Calculated properties

Si: the Si(001) surface with 2 B, 1 Si and 3 H added, structure 320d71 by PBEsol → total energy change from the initial state -0.28 eV
HfO2: monoclinic HfO2 with 1 F, 1 La and 1 O added, and 1 Hf removed, in charge state −2, structure 161a0e by PBEsol → total energy change from the initial state 0.00 eV
Cu: the Cu(111) surface with 1 Cl, 2 O and 1 H added, structure adae8d by r²SCAN → total energy change from the initial state -0.99 eV
SiC: 4H-SiC with 3 O added and 1 C removed, in charge state +2, structure 1f12c7 by PBEsol → total energy change from the initial state -1.88 eV